Simulation summary

Q: What does r²SCAN give for the Ba3MgAg2(110) surface (space group P4/mmm, no. 123) (thickness t = 11.4 Å)?
A: The avg. NN distance rNN is 3.403 angstrom, the slab thickness between the outermost nuclei is 9.133 angstrom and the closest atom–atom distance is 3.299 angstrom.

Task: estimate the HSE06 result for the ZnGaNO(010) surface (space group Pmc21, no. 26) (thickness t = 16.7 Å).
Answer: avg. NN distance rNN 1.905 angstrom, slab thickness between the outermost nuclei 14.85 angstrom and closest atom–atom distance 1.842 angstrom

Task: estimate the r²SCAN result for the TiCoSn(10-10) surface (space group P63/mmc, no. 194) (thickness t = 11.4 Å).
Answer: avg. NN distance rNN 2.597 angstrom, slab thickness between the outermost nuclei 10.46 angstrom and closest atom–atom distance 2.434 angstrom

Task: estimate the r²SCAN result for the V4Pd(010) surface (space group Fmmm, no. 69) (thickness t = 8.5 Å).
Answer: avg. NN distance rNN 2.518 angstrom, slab thickness between the outermost nuclei 6.631 angstrom and closest atom–atom distance 2.460 angstrom

Task: estimate the HSE06 result for the (010) surface of MgHg2S3 (space group Imm2) (12.3 Å film).
Answer: avg. NN distance rNN 2.467 angstrom, slab thickness between the outermost nuclei 10.43 angstrom and closest atom–atom distance 2.438 angstrom

Q: What does r²SCAN give for the Hf2Ta2NbC5(001) surface (space group I4/mmm, no. 139) (thickness t = 11.2 Å)?
A: The avg. NN distance rNN is 2.160 angstrom, the slab thickness between the outermost nuclei is 9.154 angstrom and the closest atom–atom distance is 2.044 angstrom.

Q: What does r²SCAN give for the (100) surface of Zr2Rh2Ag (space group P4/mbm) (11.2 Å film)?
A: The avg. NN distance rNN is 2.717 angstrom, the slab thickness between the outermost nuclei is 9.662 angstrom and the closest atom–atom distance is 2.641 angstrom.

Task: estimate the r²SCAN result for the Ga2Sn2Bi(101) surface (space group I4/mmm, no. 139) (thickness t = 7.5 Å).
Answer: avg. NN distance rNN 2.782 angstrom, slab thickness between the outermost nuclei 6.764 angstrom and closest atom–atom distance 2.633 angstrom